MgHgTe2(110) surface (I-42d, #122) by r2SCAN meta-GGA => surface energy γ 0.25 J m⁻²
Ba5Bi2O2(101) surface (Cc, #9) by r2SCAN meta-GGA => surface energy γ 0.50 J m⁻²
indium(III) fluoride(01-12) surface (R-3c, #167) by r2SCAN+rVV10 => surface energy γ 0.91 J m⁻²
Ag4TeS5(001) surface (I4/m, #87) by r2SCAN+rVV10 => surface energy γ 0.52 J m⁻²
MoSi2-type Hf2Cu (I4/mmm), (001) surface by r2SCAN meta-GGA => surface energy γ 1.89 J m⁻²
Sr2Si5N8(001) surface (Pmn21, #31) by r2SCAN meta-GGA (remark: may be polar) => surface energy γ 2.31 J m⁻²
VPtAl (P63/mmc), (11-24) surface by r2SCAN meta-GGA => surface energy γ 1.80 J m⁻²
ScFe4Ga4Al4(310) surface (I4/mmm, #139) by r2SCAN meta-GGA => surface energy γ 1.73 J m⁻²
MgZr8(041) surface (Cmcm, #63) by r2SCAN meta-GGA => surface energy γ 1.72 J m⁻²
WCl4 (C2/m), (31-1) surface by r2SCAN+rVV10 => surface energy γ 0.23 J m⁻²
NbSiAs(001) surface (P4/nmm, #129) by r2SCAN meta-GGA => surface energy γ 0.92 J m⁻²
diindium selenide(0001) surface (P-3m1, #164) by r2SCAN+rVV10 => surface energy γ 0.43 J m⁻²
CsVTeO6(011) surface (Imma, #74) by r2SCAN meta-GGA => surface energy γ 1.01 J m⁻²
potassium hexaboride(211) surface (Pm-3m, #221) by r2SCAN meta-GGA => surface energy γ 1.61 J m⁻²
Y6In2N (Fm-3m), (111) surface by r2SCAN meta-GGA => surface energy γ 0.98 J m⁻²
Zr5N2(31-1) surface (C2/c, #15) by r2SCAN meta-GGA => surface energy γ 2.14 J m⁻²